Simulation summary

At the r2SCAN+rVV10 level, Ca-Sn co-doped wurtzite AlN with 25% Ca and 25% Sn on the cation sites (0 GPa, Al$_{24}$Ca$_{12}$Sn$_{12}$N$_{48}$ quasirandom supercell, single configuration) (remark: this method missed its lab check) shows a square of the thickness-mode electromechanical coupling factor k$_t$ of 10.2 %.
According to HSE06 hybrid DFT, Ca-Nb co-doped wurtzite GaN with 25% Ca and 12.5% Nb on the cation sites (0 GPa, Ga$_{30}$Ca$_{12}$Nb$_6$N$_{48}$ quasirandom supercell, single configuration) (remark: not checked against measurements; functionals disagree widely) has a square of the thickness-mode electromechanical coupling factor k$_t$ of 0.1 %.